According to r2SCAN+rVV10 on r2SCAN geometries, one extra Rh atom in a BPSG network with three B and two P to every 14 Si (charge q = +2, E<sub>F</sub> − E<sub>VBM</sub> = E<sub>g</sub>/2, mean of the per-cell minimum-energy sites) (remark: not checked against measurements; the glass is a bond-switching model) has a dissolution energy relative to bulk Rh of 5.27 eV and an E<sub>sol</sub> vs. isolated Rh atom of -0.51 eV. According to optB86b-vdW on r2SCAN geometries, Na on V's site in V2AlC in P63/mmc (remark: not checked against measurements) has a dissolution energy of Na with elemental bulk Na and V as reference states of 4.06 eV. According to optB86b-vdW on r2SCAN geometries, Nb at a substitutional site in hexagonal Re in P6<sub>3</sub>/mmc (remark: not checked against measurements) has a dissolution energy of Nb, referenced to bulk Nb of 0.58 eV. At the r²SCAN level, Zn on N's site in Nb2N in P-31m (the lowest of the inequivalent sites) (remark: not checked against measurements) shows an E<sub>sol</sub>(Zn) vs. bulk Zn and N<sub>2</sub> of 6.30 eV. At the r²SCAN level, Br bound to the Ta vacancy in hexagonal TaN in P-6m2 (Br neighboring 6 N and 7 Ta, vacancy creation included, reference states: Br<sub>2</sub>(g) for added Br, elemental tantalum for removed Ta) (remark: not checked against measurements) shows a solution energy E<sub>sol</sub> excluding zero-point energy of 8.16 eV and a solution energy E<sub>sol</sub> including zero-point energy of 8.19 eV. At the rev-vdW-DF2 on r2SCAN+rVV10 geometries level, one He atom in amorphous CaMgSi2O6 (at one cell's lowest site, centred 2.9 Å from the nearest atom of the undisturbed glass, closest contact He to O 2.91 Å) (remark: not checked against measurements; a learned potential made the glass) shows a binding energy of the dissolved species in the host (free gas as zero, negative if bound) of -0.04 eV. At the r2SCAN+rVV10 on rescaled r2SCAN geometries level, the F–vacancy complex in cubic Au in Fm-3m (F coordinated by 12 Au, vacancy formation energy included, F from HF releasing H<sub>2</sub>) (remark: not checked against measurements; it has a very soft mode at the vacancy, so its vibrations are rough) shows a ZPE-corrected solution energy (ZPE from r2SCAN) of 1.59 eV. At the PBEsol on r2SCAN geometries level, Be on Ti's site in TiB2 in P6/mmm (rich limits set by the pure elements or spontaneous vacancies, ignoring other compounds) (remark: not checked against measurements; may not be converged with the cell's size) shows a solution energy of Be under Ti-rich conditions, relative to bulk Be of 4.43 eV and a solution energy of Be under B-rich conditions, relative to bulk Be of 1.04 eV. At the PBEsol on r2SCAN geometries level, an extra Rh atom in amorphous La2Si2O7 (charge 0, mean over cells' lowest sites) (remark: not checked against measurements; a learned potential made the glass) shows a dissolution energy relative to bulk Rh of 2.59 eV and an E<sub>sol</sub> vs. isolated Rh atom of -4.09 eV. At the r²SCAN level, Ge substituting for Ir in tetragonal IrO<sub>2</sub> in P4<sub>2</sub>/mnm (Δμ<sub>i</sub> ≤ 0 and vacancy E<sub>f</sub> ≥ 0 as the only bounds on the rich limits, no limits from other compounds) (remark: not checked against measurements) shows a solution energy of Ge under Ir-rich conditions, relative to bulk Ge of -2.16 eV and a solution energy of Ge under O-rich conditions, relative to bulk Ge of -5.02 eV. At the optB86b-vdW on r2SCAN geometries level, Li substituting for Al in hexagonal Ti<sub>2</sub>AlN in P6<sub>3</sub>/mmc (remark: not checked against measurements) shows a dissolution energy of Li with elemental bulk Li and Al as reference states of 1.56 eV. According to DD-PBE0 on r2SCAN geometries, a single Cd impurity in porous organosilicate glass (SiCOH) with methyl groups numbering two-thirds of the Si atoms (charge q = +2, E<sub>F</sub> − E<sub>VBM</sub> = E<sub>g</sub>/2, mean of the per-cell minimum-energy sites) (remark: not checked against measurements; the glass is a bond-switching model) has an E<sub>sol</sub> vs. isolated Cd atom of 1.18 eV. According to PBEsol on r2SCAN geometries, Re substituting for Ta in hexagonal Ta<sub>5</sub>N<sub>6</sub> in P6<sub>3</sub>/mcm (energetically preferred site among the inequivalent ones) (remark: not checked against measurements) has a dissolution energy of Re with elemental bulk Re and Ta as reference states of 2.98 eV. At the r²SCAN level, Fe in an interstitial position in cubic Mo<sub>3</sub>Si in Pm-3n (remark: not checked against measurements) shows a dissolution energy of Fe, referenced to bulk Fe of 5.28 eV. At the r²SCAN level, Pt substituting for Au in cubic AuAl<sub>2</sub> in Fm-3m (remark: not checked against measurements) shows a dissolution energy of Pt with elemental bulk Pt and Au as reference states of -1.58 eV. At the optB86b-vdW on r2SCAN geometries level, Hf substituting for Mo in hexagonal MoC in P-6m2 (Δμ<sub>i</sub> ≤ 0 and vacancy E<sub>f</sub> ≥ 0 as the only bounds on the rich limits, no limits from other compounds) (remark: not checked against measurements) shows a solution energy of Hf under Mo-rich conditions, relative to bulk Hf of 0.52 eV and a solution energy of Hf under C-rich conditions, relative to bulk Hf of 0.07 eV. At the r²SCAN level, C bound to the Ru vacancy in tetragonal Ru<sub>2</sub>Al<sub>3</sub> in I4/mmm (C coordinated by 4 Ru and 1 Al, one Al displaced from its site onto the Ru sublattice, vacancy formation energy included, C from CH<sub>4</sub> with H<sub>2</sub> as by-product, removed Ru referenced to elemental Ru) (remark: not checked against measurements) shows a solution energy E<sub>sol</sub> excluding zero-point energy of 5.17 eV and a solution energy E<sub>sol</sub> including zero-point energy of 4.60 eV. At the r²SCAN level, C in an interstitial position in orthorhombic NiSi in Pnma (lowest-energy site, C coordinated by 3 Si and 3 Ni, C referenced to diamond) (remark: not checked against measurements) shows a solution energy E<sub>sol</sub> excluding zero-point energy of 3.14 eV. At the optB86b-vdW on r2SCAN geometries level, Pd on W's site in W2C in P-31m (remark: not checked against measurements) shows a dissolution energy of Pd with elemental bulk Pd and W as reference states of 1.15 eV. According to RPBE on rescaled r2SCAN geometries, N bound to the Si vacancy in hexagonal TaSi<sub>2</sub> in P6<sub>2</sub>22 (N coordinated by 1 Si and 2 Ta, vacancy formation energy included, N referenced to N<sub>2</sub> gas and removed Si to elemental Si) (remark: not checked against measurements) has a solution energy E<sub>sol</sub> excluding zero-point energy of 2.79 eV and a ZPE-corrected solution energy (ZPE from r2SCAN) of 2.81 eV. According to RPBE on rescaled r2SCAN geometries, He bound to the Si vacancy in orthorhombic ZrSi<sub>2</sub> in Cmcm (He at V_Si, lowest-energy of the inequivalent Si sites, CN = 4 Zr + 6 Si, E<sub>f</sub> of V_Si included, μ_He from He gas, μ_Si from pure Si) (remark: not checked against measurements) has a solution energy E<sub>sol</sub> excluding zero-point energy of 2.33 eV and a ZPE-corrected solution energy (ZPE from r2SCAN) of 2.40 eV. According to PBE0-D3(BJ) on r2SCAN+rVV10 geometries, one NO molecule in porous organosilicate glass (SiCOH) with a CH3:Si ratio of 2:3 (Si<sub>27</sub>C<sub>18</sub>O<sub>45</sub>H<sub>54</sub> model) (guest in the most stable position of one cell, its centre 3.07 Å from the nearest atom of the empty glass, nearest guest–host pair O–H at 2.78 Å) (remark: not checked against measurements; the glass is a bond-switching model; the search can miss sites where the gas takes an electron or reacts) has a binding energy of the dissolved species in the host (free gas as zero, negative if bound) of -0.23 eV. At the r²SCAN level, interstitially incorporated Mo in amorphous GeSe (charge 0 e, most stable site in each amorphous cell, cell-averaged) (remark: not checked against measurements; a learned potential made the glass) shows a dissolution energy relative to bulk Mo of 0.38 eV and an E<sub>sol</sub> vs. isolated Mo atom of -5.24 eV. At the PBEsol on r2SCAN geometries level, Sb on C's site in TiC in Fm-3m (rich limits set by the pure elements or spontaneous vacancies, ignoring other compounds) (remark: not checked against measurements) shows a solution energy of Sb under Ti-rich conditions, relative to bulk Sb of 5.62 eV and a solution energy of Sb under C-rich conditions, relative to bulk Sb of 6.29 eV.